DFT results

Within r2SCAN meta-GGA, Si replacing Cu at the Σ5 [001](310) symmetrical tilt boundary of fcc Cu (boundary decorated with one Si atom per 0.20 nm², elongated along its normal at 0 K with the cross-section held fixed, bicrystal cell of 40 sites, smallest width 3.6 Å, interboundary distance 12 Å) is found to have a ½(σ<sub>xx</sub> + σ<sub>yy</sub>) at peak σ<sub>zz</sub>, z along the loading normal, tension positive of 10.1 GPa and a shear stress on the boundary plane at the highest normal stress of 0.6 GPa.